PBE+D3 gives the (11-20) surface of rhombohedral LaAlO3 [R-3c] (8.0 Å film) a VBM depth below vacuum of 6.13 eV. GGA-PBE predicts that the tetragonal tungsten trioxide(100) surface [P4/ncc, No. 130] (10.7 Å slab) has a VBM depth below vacuum of 8.61 eV. HSE gives a two-dimensional structure of PbBr₂ (lead bromide) a VBM depth below vacuum of 7.45 eV. GGA-PBE gives the Hg₂SSe(112̄0) surface [P3m1, No. 156] (8.5 Å slab) a VBM depth below vacuum of 5.51 eV. PBE+D3 predicts that a two-dimensional structure of InLiBr₂I₂ [P2/m, No. 10] (1 layer thick) has a VBM depth below vacuum of 6.67 eV. HSE06@PBE predicts that the (010) surface of GaAl3N4 [Cm] (7.8 Å film) has a VBM depth below vacuum of 6.59 eV. PBE0@PBE predicts that the NaCl-type barium sulfide(110) surface (17.8 Å slab) has a VBM depth below vacuum of 4.87 eV. Measurements on BaS (cubic, Fm-3m) find an ionisation energy of 4.9 eV (298 K, photoelectric threshold). LDA gives a two-dimensional structure of CdCl₂ (cadmium chloride) a VBM depth below vacuum of 8.14 eV.